First-principles data

Task: estimate the r²SCAN+D3(BJ) result for SnTi$_{2}$S$_{2}$Se$_{4}$ in C2.
Answer: wavenumber of the lowest-lying optical phonon at the Brillouin zone centre (negative if imaginary) 42.29 cm-1

Task: estimate the rVV10 result for NbReMo2Se8 in Pmm2 (+3% biaxial strain in the (010) plane).
Answer: wavenumber of the lowest-lying optical phonon at the Brillouin zone centre (negative if imaginary) 21.18 cm-1

Task: estimate the PET-OMat-S (machine-learned potential) result for NbNi2Si2 in I4/mmm.
Answer: wavenumber of the lowest-lying optical phonon at the Brillouin zone centre (negative if imaginary) 163.1 cm-1

Task: estimate the r2SCAN result for AgCl$_{4}$In in I$\bar{4}$ (in the NaInCl$_{4}$ lattice) (remark: doubtful).
Answer: wavenumber of the lowest-lying optical phonon at the Brillouin zone centre (negative if imaginary) 20.79 cm-1

Task: estimate the vdW-DF3-opt1 result for GeSb$_{2}$S$_{2}$Te$_{2}$ in R3m.
Answer: wavenumber of the lowest-lying optical phonon at the Brillouin zone centre (negative if imaginary) 33.91 cm-1

Task: estimate the SevenNet-l3i5 (machine-learned potential) result for W2RuIr in I4/mmm.
Answer: wavenumber of the lowest-lying optical phonon at the Brillouin zone centre (negative if imaginary) 60.88 cm-1

Task: estimate the PET-MAD-S 1.6 (machine-learned potential) result for delta-AuSn (uniaxially strained by +1% along [0001]).
Answer: wavenumber of the lowest-lying optical phonon at the Brillouin zone centre (negative if imaginary) 48.97 cm-1

Task: estimate the MACE-MPA-0+D3(BJ) (machine-learned potential) result for CsLi$_{2}$Sb in R-3m.
Answer: wavenumber of the lowest-lying optical phonon at the Brillouin zone centre (negative if imaginary) 35.50 cm-1